{"compound": "a-InGaZnO4 cooled at a rate of 270 × 10¹² K/s", "system": "O atom (neighbours Ga at 1.86 Å (which has 5 O), Ga at 1.87 Å (3 O), Zn at 1.95 Å (5 O); 3.23 Å from the defect) at an O vacancy (charge 0; the missing O was bonded to 1 In, 2 Ga and 1 Zn; nearest metals Ga at 1.5 Å, Zn at 1.7 Å, Ga at 2.4 Å, In at 2.5 Å and In at 3.5 Å), 1 eV broadening, energy scale calibrated to ZnO's measured peak", "method": "r2SCAN with half a core hole", "remark": "such values missed their lab check; a learned potential made the glass", "photon energy at which the O K-edge absorption cross section first reaches 0.25 Mb [eV]": 532.44, "E_centroid (O K-edge XAS, 528–548 eV) [eV]": 539.01, "energy of the 1st of 2 peaks in the oxygen K-edge X-ray absorption spectrum [eV]": 535.4, "O K-edge photoabsorption peak location (no. 2 of 2) [eV]": 539.6}